Simulation summary

| Compound | Case | Functional | Maximum n-type power factor (direction-averaged, from a model fitted to full matrix elements) [μW/(cm K²)] |
|---|---|---|---|
| hexagonal beryllium nitride | carriers: electrons | a model fitted to full electron-phonon transport (PBEsol, on bands fitted to HSE06's) | 25 |